crystal & symmetry & method & calculated bandgap [eV] \\
\hline
AlB6As7 & R3 & SOGGA & 0.98 \\